DFT results

Task: estimate the r2SCAN+rVV10 result for AlGaSe₃TeZn (space group No. 1) (remark: without LO-TO splitting).
Answer: highest-frequency Γ mode without LO–TO splitting 361 cm-1

Q: What does HSE06 + spin-orbit coupling give for holes in BaSr2Ti2O7 (space group I4/mmm)?
A: The maximum S²σ/τ at 300 K is 9.2 ×10¹⁰ W/(m K² s), the maximum S²σ/τ at 600 K is 29 ×10¹⁰ W/(m K² s) and the maximum S²σ/τ at 900 K is 41 ×10¹⁰ W/(m K² s).

Task: estimate the r2SCAN meta-GGA result for Nb₂O₈ZnZr (space group No. 3) (at 300 kelvin).
Answer: 100 × F_cubic/F_harmonic at classical thermal displacements 14, percentage contribution of four-phonon processes to the scattering of heat-carrying phonons 9 and percentage of lattice thermal conductivity from wave-like tunnelling 17

Task: estimate the r2SCAN meta-GGA result for Al₃Ba₅F₁₉ (space group No. 87).
Answer: first-neighbor distance r(Al–F) 1.78 Å, first-neighbor distance r(Ba–F) 2.49 Å and F–F nearest-neighbor distance 2.49 Å

Task: estimate the r2SCAN meta-GGA result for Ga₄HgP₄Se (space group No. 160) (at 300 kelvin).
Answer: κ_ph 4.5 W m-1 K-1, isotope-pure lattice thermal conductivity (LTC) 4.6 W m-1 K-1, κ_L at 100 nm grain size 3.5 W m-1 K-1, lattice thermal diffusivity α_L 2.6 mm²/s, C_V 1.71 MJ/(m³ K) and heat-capacity-weighted anharmonic phonon linewidth as a percentage of frequency 2.8

Q: What does HSE06 + spin-orbit coupling give for GeNiTi (space group No. 62)?
A: The undoped c-axis Seebeck coefficient at 300 K is -64 μV/K, the undoped c-axis Seebeck coefficient at 600 K is -45 μV/K and the undoped c-axis Seebeck coefficient at 900 K is -43 μV/K.

Q: What does r2SCAN meta-GGA give for AsPt₅Zn (space group No. 123)?
A: The ħω_p is 4.4 eV, the rms Fermi velocity √⟨v_F²⟩ is 0.50 ×10⁶ m/s, the density of states at the Fermi level for both spins is 0.45 per eV per atom, the electron–phonon coupling constant λ is 0.39, the transport electron-phonon coupling constant is 0.41 and the phonon energy at 50% of the integrated transport EPC strength λ_tr is 9.2 meV.

Q: What does r2SCAN + spin-orbit coupling give for n-type carriers in C₃In₂N₆ (space group No. 167)?
A: The absolute Seebeck coefficient S(T = 600 K) at doping level N = 1e+18 cm⁻³ is -577 μV/K, the absolute Seebeck coefficient S(T = 600 K) at doping level N = 1e+19 cm⁻³ is -380 μV/K, the absolute Seebeck coefficient S(T = 600 K) at doping level N = 1e+20 cm⁻³ is -192 μV/K and the absolute Seebeck coefficient S(T = 600 K) at doping level N = 1e+21 cm⁻³ is -60 μV/K.

Q: What does r2SCAN + spin-orbit coupling give for p-type transport in SSn (space group No. 2) (remark: The undoped crystal's own electrons and holes change the coefficient by 10 μV/K or more up to 10¹⁸ per cm³ at 900 K, and the second set's often at heavier doping and lower temperature too. Those values hang on the gap, and on giving electrons and holes the same relaxation time. r2SCAN usually makes a gap too narrow. HSE06 gives these bands a gap of 0.99 eV)?
A: The largest ratio of power factor to scattering time at 300 K with a thermopower of at least 100 μV/K in magnitude is 7.2 ×10¹⁰ W/(m K² s).

Q: What does r2SCAN meta-GGA give for ZnTi(BO3)2 (space group P21/c) (at 600 K)?
A: The 100 × F_cubic/F_harmonic at classical thermal displacements is 19, the percentage contribution of four-phonon processes to the scattering of heat-carrying phonons is 20 and the percentage of lattice thermal conductivity from wave-like tunnelling is 40.

Q: What does r2SCAN+U give for BaBiLaNiO₆ (space group No. 1) (at 300 kelvin)?
A: The κ_ph is 3.1 W m-1 K-1, the isotope-pure lattice thermal conductivity (LTC) is 3.1 W m-1 K-1, the κ_L at 100 nm grain size is 2.1 W m-1 K-1, the lattice thermal diffusivity α_L is 1.2 mm²/s, the C_V is 2.52 MJ/(m³ K) and the heat-capacity-weighted anharmonic phonon linewidth as a percentage of frequency is 3.9.

Task: estimate the HSE06 + spin-orbit coupling result for n-type carriers in Mo₂RuSe₄ (space group No. 2).
Answer: absolute Seebeck coefficient S(T = 300 K) at doping level N = 1e+18 cm⁻³ -480 μV/K, absolute Seebeck coefficient S(T = 300 K) at doping level N = 1e+19 cm⁻³ -288 μV/K, absolute Seebeck coefficient S(T = 300 K) at doping level N = 1e+20 cm⁻³ -131 μV/K and absolute Seebeck coefficient S(T = 300 K) at doping level N = 1e+21 cm⁻³ -56 μV/K